Computed values

[DFT (r2SCAN)] Ba2Au2Si (Cmcm), (010) surface: E_surf = 0.25 J/m²
[r2SCAN+rVV10] Al₃SbP₂ (P-42₁m), (102) surface (remark: may be polar): E_surf = 1.16 J/m²
[r2SCAN+rVV10] (CS2)(S12) (R-3m), (21-31) surface: E_surf = 0.16 J/m²
[DFT (r2SCAN)] Zr₆Hg₆C₅ (P-3m1), (0001) surface: E_surf = 0.28 J/m²